Computed values

Calculations on the wurtzite beryllium oxide (21-30) surface with r²SCAN+rVV10 yield a surface energy of 1.85 J/m2.
With r2SCAN, we obtain for MgCoGe (P4/nmm) a volume of 15.2 Å³/atom.
Calculations on lithium zinc iodide (Li2ZnI4) (Fd-3m) with r²SCAN+rVV10 yield a shear modulus of 12 GPa and a Young's modulus of 32 GPa.
Calculations on Ba3Al2Sb4 (Pnnm) (temperature: 900, bands: hse06, carriers: holes, doping: 19) with r²SCAN's bands fitted to HSE06's (with spin-orbit coupling) yield a band gap of the bands used, in HSE06 with spin-orbit coupling of 0.61 eV.
With DFT (r²SCAN), we obtain for TiVO3 (R-3) (start: r²SCAN) a band gap of the r2SCAN run from which G0W0 starts of 0.75 eV.
With r2SCAN, we obtain for Ti3Ni2Ga (Fd-3m) a computed band gap of 0.00 eV.
With PBEsol, we obtain for RhIr2In4Ga (P-4n2) a magnetic moment of 0.00 μB/atom.
Calculations on PbNb2O6 (Pbcn) with HSE06 yield a formation energy of -2.43 eV/atom.
Calculations on the Nd5Bi3 (11-22) surface (P63/mcm) with r²SCAN+rVV10 yield a work function of 3.10 eV.
With r2SCAN, we obtain for TlTaO3 (P41212) a formation energy of -2.48 eV/atom.
With HSE06, we obtain for barium aluminum niobate (Ba2AlNbO6) (Fm-3m) a formation energy of -3.03 eV/atom.
With r2SCAN, we obtain for MnFeCo2 (Fm-3m) a density of 8.26 g/cm³, an energy above competing phases of 19 meV/atom, a cohesive energy of 4.54 eV/atom and a states at Fermi level of 0.39 per eV per atom.
With r2SCAN, we obtain for Y2TiNb3N8 (Cm) a magnetic moment of 0.00 μB/atom.
With HSE06, we obtain for ordered W0.5Mo0.5O2 (P-1) a largest atomic moment of 1.17 μB and a magnetisation of 0.00 T.
With r2SCAN, we obtain for Sn5As6 (R-3m) a volume of 24.2 Å³/atom.
With r²SCAN+rVV10, we obtain for Tl2CaTe2 (R-3m) (temperature: 300) a lattice thermal conductivity in its best direction at 300 K by the Boltzmann equation in r2SCAN of 1.18 W/(m K), a mean lattice thermal conductivity with one isotope of each element at 300 K by the Boltzmann equation in r2SCAN of 1.16 W/(m K), a share of the heat-carrying phonons' scattering that is by four-phonon collisions at 300 K by the Boltzmann equation in r2SCAN of 15.0 %, a free path beyond which half of the heat is carried at 300 K by the Boltzmann equation in r2SCAN of 10.2 nm, a lattice thermal conductivity along a at 300 K by the Boltzmann equation in r2SCAN of 1.18 W/(m K) and a lattice thermal conductivity along b at 300 K by the Boltzmann equation in r2SCAN of 1.18 W/(m K).
With r²SCAN+rVV10, we obtain for PbYBiZrO6 (Pc) a computed band gap of 2.16 eV.
With r²SCAN+rVV10, we obtain for the AgTe3 (10-14) surface (R-3m) a work function of 4.75 eV.
Calculations on HfZr2TiPt4 (P1) with r2SCAN yield a magnetic moment of 0.00 μB/atom.
Calculations on GeNb2Te4 (P21/c) with HSE06 yield a computed band gap of 0.24 eV.
Calculations on CuBSe2 (Pna21) with HSE06 yield a static dielectric constant of 8.5.
Calculations on the Cu2BeSiSe4 (103) surface (I-42m) with r2SCAN yield a surface energy of 0.50 J/m2.
Calculations on BaAg6Mg2Ge4O12 (C2/m) with r2SCAN yield a bulk modulus of 121 GPa.
With r2SCAN, we obtain for calcium antimonide (Ca3Sb2) (Pnma) a volume of 32.3 Å³/atom.